Simulation summary

SiH2N(C(CH3)(NCH3))(CH3) adsorbed on Ni/Si-terminated NiSi(111) by rev-vdW-DF2 => length of the N–Si bond in the adsorbed state 1.90 Å, length of the Si–H bond in the adsorbed state 1.50 Å
SiI₃N(C(CH₃)(NCH₃))(CH₃) adsorbed on Co/Si-terminated CoSi(100) by rev-vdW-DF2 (remark: a lower, chelated state may have been missed; some starts fell apart, so it may be short-lived) => length of the N–Si bond in the adsorbed state 1.74 Å, longest Si-I bond length in the adsorbate 2.60 Å